| Compound | Space group | Case | Theory | Remark | m$_e$* [m0] |
|---|---|---|---|---|---|
| monoclinic Cd$_6$Pb$_2$Se$_7$S | Cm, no. 8 | - | MS0 | - | 0.29 |
| trigonal ZnCdMg$_2$S$_4$ | P3m1, no. 156 | ε$_{biax}$ = +1.2% in the (0001) plane | LDA | - | 0.19 |
| Al2SeSCl2 | Pm | +2.4% uniaxial strain along [010] | PBEsol+D3(BJ) | doubtful | 0.39 |
| NaAlO2 | P63/mmc | on the lattice of AgAlO2 | HSE06 | - | 0.43 |